LiAg3Np2S6 (No. 12) / r²SCAN shifted to the HSE06 gap / refractive index n for 589 nm light polarised at 15° to the c axis: 2.83 / n_b(589 nm): 3.17 / index of refraction at 25° to the a-axis for a wavelength of 589 nm: 3.43
La2CrN4 (No. 62) / r²SCAN shifted to the HSE06 gap / n_a(589 nm): 3.24 / n_b(589 nm): 3.06 / refractive index along the c axis at 589 nm: 3.01
LuGeTe3 (No. 162) / r²SCAN+rVV10 shifted to the HSE06 gap / n(E ⊥ c) at 589 nm: 3.93 / refractive index along the c axis at 589 nm: 3.27
C13H13BrN2O4 (No. 2) / r²SCAN+rVV10 shifted to the HSE06 gap / index of refraction at 42° to the a-axis for a wavelength of 589 nm: 1.68 / refractive index at 589 nm in a direction 38° from the b axis: 1.87 / refractive index n for 589 nm light polarised at 13° to the c axis: 2.08
C21H15F2NO (No. 4) / r²SCAN+rVV10 shifted to the HSE06 gap / index of refraction at 41° to the a-axis for a wavelength of 589 nm: 1.75 / n_b(589 nm): 1.85 / refractive index n for 589 nm light polarised at 37° to the c axis: 2.10
C15H15FN2O3 (No. 2) / r²SCAN+rVV10 shifted to the HSE06 gap / refractive index at 589 nm in a direction 21° from the b axis: 1.63 / refractive index n for 589 nm light polarised at 36° to the c axis: 1.74 / index of refraction at 49° to the a-axis for a wavelength of 589 nm: 1.85
C11H9Cl2N3O (No. 2) / r²SCAN+rVV10 shifted to the HSE06 gap / index of refraction at 25° to the a-axis for a wavelength of 589 nm: 1.71 / refractive index n for 589 nm light polarised at 21° to the c axis: 1.83 / refractive index n for 589 nm light polarised nearly perpendicular to (010): 1.88
YNb(PO4)2(SO4) (No. 9) / r²SCAN shifted to the HSE06 gap / n_b(589 nm): 1.71 / refractive index n for 589 nm light polarised at 3° to the c axis: 1.72 / RI at 589 nm (almost normal to the bc plane): 1.76
Sr(VO)2(PO4)2 (No. 43) / r²SCAN+U shifted to the HSE06 gap / n_a(589 nm): 2.02 / n_b(589 nm): 1.84 / refractive index along the c axis at 589 nm: 1.90
Mg2SCl2 (P-3m1) / r²SCAN+rVV10 shifted to the HSE06 gap / n(E ⊥ c) at 589 nm: 1.95 / refractive index along the c axis at 589 nm: 1.91
AcNpTiO6 (No. 149) / r²SCAN shifted to the HSE06 gap / n(E ⊥ c) at 589 nm: 2.21 / refractive index along the c axis at 589 nm: 1.96
Na3Pm2HoSe6 (No. 12) / r²SCAN+rVV10 shifted to the HSE06 gap / n(589 nm, E ⊥ ab): 2.43 / n_b(589 nm): 2.61 / n_a(589 nm): 2.61
Y3ScS6 (R-3) / r²SCAN shifted to the HSE06 gap / n(E ⊥ c) at 589 nm: 2.50 / refractive index along the c axis at 589 nm: 2.46
BaInBi (No. 156) / r²SCAN shifted to the HSE06 gap + SOC / n(E ⊥ c) at 589 nm: 3.82 / refractive index along the c axis at 589 nm: 3.37
C7H4AgBrO3 (No. 14) / r²SCAN+rVV10 shifted to the HSE06 gap / index of refraction at 10° to the a-axis for a wavelength of 589 nm: 1.69 / n_b(589 nm): 2.07 / refractive index (589 nm, nearly ⊥ ab plane): 2.08
CsGa(SeO4)2 (C2/m) / r²SCAN shifted to the HSE06 gap / n_a(589 nm): 1.69 / n_b(589 nm): 1.69 / n(589 nm, E ⊥ ab): 1.71
SrAcMo2O8 (I-4m2) / r²SCAN+U shifted to the HSE06 gap / n(E ⊥ c) at 589 nm: 1.93 / refractive index along the c axis at 589 nm: 2.05
K4AgAt3 (No. 65) / r²SCAN+rVV10 shifted to the HSE06 gap / n_a(589 nm): 2.15 / n_b(589 nm): 2.15 / refractive index along the c axis at 589 nm: 2.40
BaHoCo4O7 (No. 36) / r²SCAN+U shifted to the HSE06 gap / n_a(589 nm): 2.23 / n_b(589 nm): 2.25 / refractive index along the c axis at 589 nm: 2.29
In2GaCrBr6 (R-3) / r²SCAN+U+rVV10 shifted to the HSE06 gap / n(E ⊥ c) at 589 nm: 3.20 / refractive index along the c axis at 589 nm: 2.32
Ag(BF4)2 (No. 12) / r²SCAN+rVV10 shifted to the HSE06 gap / refractive index n for 589 nm light polarised at 45° to the c axis: 1.46 / n_b(589 nm): 1.48 / index of refraction at 43° to the a-axis for a wavelength of 589 nm: 1.81
C4H8N2O3 (No. 4) / r²SCAN+rVV10 shifted to the HSE06 gap / n_b(589 nm): 1.53 / refractive index n for 589 nm light polarised at 14° to the c axis: 1.66 / index of refraction at 16° to the a-axis for a wavelength of 589 nm: 1.76
KYMgSe3 (No. 63) / r²SCAN+rVV10 shifted to the HSE06 gap / n_a(589 nm): 2.39 / n_b(589 nm): 2.26 / refractive index along the c axis at 589 nm: 2.35
GdAl3(BO3)4 (R32) / r²SCAN shifted to the HSE06 gap / n(E ⊥ c) at 589 nm: 1.71 / refractive index along the c axis at 589 nm: 1.65
FePd3O6 (No. 65) / r²SCAN+U shifted to the HSE06 gap / n_a(589 nm): 3.88 / n_b(589 nm): 4.71 / refractive index along the c axis at 589 nm: 3.74
Li4Mn3FeO8 (No. 166) / r²SCAN+U shifted to the HSE06 gap / n(E ⊥ c) at 589 nm: 3.65 / refractive index along the c axis at 589 nm: 3.37
Rb4VS4 (P42/nmc) / r²SCAN+rVV10 shifted to the HSE06 gap / n(E ⊥ c) at 589 nm: 2.06 / refractive index along the c axis at 589 nm: 2.13
GdMoO4 (No. 141) / r²SCAN+U shifted to the HSE06 gap / n(E ⊥ c) at 589 nm: 2.12 / refractive index along the c axis at 589 nm: 2.30
C10H6Br2O2S3 (No. 2) / r²SCAN+rVV10 shifted to the HSE06 gap / index of refraction at 43° to the a-axis for a wavelength of 589 nm: 1.69 / refractive index n for 589 nm light polarised at 48° to the c axis: 2.02 / refractive index at 589 nm in a direction 33° from the b axis: 2.26
KCdZn2(BO3)2F (No. 163) / r²SCAN shifted to the HSE06 gap / n(E ⊥ c) at 589 nm: 1.70 / refractive index along the c axis at 589 nm: 1.62
Ag3Zn2F8 (No. 12) / r²SCAN shifted to the HSE06 gap / n_b(589 nm): 1.33 / refractive index n for 589 nm light polarised at 8° to the c axis: 1.68 / RI at 589 nm (almost normal to the bc plane): 1.75
Ba3U2SnS9 (No. 164) / r²SCAN+rVV10 shifted to the HSE06 gap / n(E ⊥ c) at 589 nm: 2.00 / refractive index along the c axis at 589 nm: 1.81